First-principles data

Formula & Space group & Theory & Result \\
\hline
Zr2PdCu & Amm2 & r²SCAN & magnetic moment 0.00 μ_B/atom \\
Ca4Au5In & P4/mmm & r²SCAN & real part of the dielectric function at 633 nm -8.6; imaginary part of the dielectric function at 633 nm 9.5 \\